Formula, System, Functional, Remark, Result
reaction TiCpN* → TiN* + (Cp)* on N/Ti-terminated TiN(100), -, r²SCAN+rVV10//rev-vdW-DF2, this method puts whole depositions too far uphill, ΔE of reaction with adsorbates at infinite separation 1.69 eV
clean Mo(110) surface, "reaction MoCl5 → MoCl4* + Cl* at a full inhibitor layer of benzotriazole (bound by benzotriazole → C6H5N3*; 2.0 per nm²), 1.54 nm² surface unit cell, gas-phase pressure of 10 Pa", transition-state theory on optB88-vdW//r²SCAN+rVV10, "not checked against measurements; an upper limit; the inhibitors move aside, over an unknown barrier; with estimated vibrations", "common logarithm of the net per-site reaction rate in s⁻¹ at 250 °C, competition from other reactions ignored 4.1; common logarithm of the net per-site reaction rate in s⁻¹ at 400 °C, competition from other reactions ignored 4.1; common logarithm of the net per-site reaction rate in s⁻¹ at 550 °C, competition from other reactions ignored 4.0"
CF4 on 1 ML H-capped 4H-SiC(0001) (one H atop each top Si), associative (non-dissociative) adsorption at 1.02 nm⁻², rev-vdW-DF2//r²SCAN+rVV10, not checked against measurements, adsorption energy E_ads (negative = exothermic) -0.12 eV
gas-phase formation of RhClF5 and SiH2ClF from RhF6 and SiH2Cl2 via ligand exchange, -, r²SCAN-D4 on a saddle from the learned potential OrbMol-v2, not checked against measurements; DFT didn't confirm this saddle, transition-state electronic energy relative to the separated reactants (quartet path) 20.9 kJ/mol
the gas-phase reaction BMe2(tBu) → BMe2 + tBu, -, ωB97M(2)//PBE0-D3(BJ), not checked against measurements, bond dissociation energy at 298 K (as an enthalpy) 397.4 kJ/mol
Cu2O(100) with 5.6 bridging OH per nm² (a model of copper's native oxide), "reaction HfCp(OMe)3 → Hf(C5H5)(OMe)2* + OMe* (with one of the surface's OH pulled off it and onto the Hf, so that the unit has no bond to the surface; HfCp(OMe)3 = (cyclopentadienyl)trimethoxohafnium), 1.43 nm² cell, gas at 10 Pa", transition-state theory on HSE06-D3(BJ)//r²SCAN+rVV10, "r2SCAN+rVV10 missed its lab check on sticking probabilities; a product has no bond to the surface, and might desorb; the product can fall back, so it assumes a further step that takes 1 s; with estimated vibrations", "common logarithm of the net per-site reaction rate in s⁻¹ at 150 °C, competition from other reactions ignored -2.2; common logarithm of the net per-site reaction rate in s⁻¹ at 250 °C, competition from other reactions ignored -5.1; common logarithm of the net per-site reaction rate in s⁻¹ at 350 °C, competition from other reactions ignored -7.1; common logarithm of the net per-site reaction rate in s⁻¹ at 450 °C, competition from other reactions ignored -8.5"
gas-phase dissociative ionization e⁻ + n-C3F7OCF=CF2 → n-C3F7⁺ + CF2CFO + 2 e⁻, parent molecule: perfluoro(propyl vinyl ether), B2GP-PLYP-D3(BJ)//ωB97X-D3(BJ), this method's mean absolute error is over its lab check's limit, thermochemical threshold at 0 K 11.23 eV
Ti substituting for Ni at the Σ5 (310)[001] symmetric tilt grain boundary in CsCl-type NiAl, 1.29 solute atoms per nm², GGA-PBEsol, the functionals differ on the solute's moment, Ti impurity moment 0.00 Bohr magnetons